Simulation summary

We ran r2SCAN on Mn2Se3 in C2/m and found that its elastic constant (C11) is 87.7 GPa, its elastic constant (C12) is 24.0 GPa, its elastic constant (C13) is 23.5 GPa, its elastic constant (C22) is 97.2 GPa, its elastic constant (C23) is 26.4 GPa and its elastic constant (C33) is 68.4 GPa.

We ran r2SCAN+rVV10 on KLi2AgI4 in I-42m and found that its quadrupole coupling size (I) is 204 MHz and its highest NQR line (I) is 60.6 MHz.

When Ru2Rh3Pt2 in C2/m is calculated with r2SCAN, the elastic constant (C11) is 504 GPa, the elastic constant (C12) is 214 GPa, the elastic constant (C13) is 167 GPa, the elastic constant (C22) is 469 GPa, the elastic constant (C23) is 210 GPa and the elastic constant (C33) is 505 GPa.

When La3Au8Sn3 in Immm is calculated with r2SCAN, the mean Bader charge (La) is 1.71 e, the mean Bader charge (Au) is -0.71 e and the mean Bader charge (Sn) is 0.19 e.

We ran r2SCAN on V7Ni in I4/mmm and found that its elastic constant (C11) is 274 GPa, its elastic constant (C12) is 167 GPa, its elastic constant (C13) is 143 GPa, its elastic constant (C33) is 288 GPa, its elastic constant (C44) is 49.7 GPa and its elastic constant (C66) is 89.0 GPa.

We ran r2SCAN on CuGa5Se8 in P-42m and found that its distance to the next valence band is 0.00 eV.

When YBSe3 in P21/c is calculated with r2SCAN, the mean electron effective mass is 0.95 m_e.

We ran r2SCAN+rVV10 on La8As3PS4 in R-3m and found that its elastic constant (C11) is 139 GPa, its elastic constant (C12) is 42.9 GPa, its elastic constant (C13) is 58.9 GPa, its elastic constant (C33) is 115 GPa, its elastic constant (C44) is 64.2 GPa and its elastic constant (C14) is -23.5 GPa.